compound; space group; system; functional; calculated widest gap near the Fermi level [eV]; calculated gap between filled and empty levels [eV]
CdHg2Zn2Te5; Cm; Va_Te^0 (site 4 of 5), supercell of 30 atoms; mBEEF; 0.333; 0.333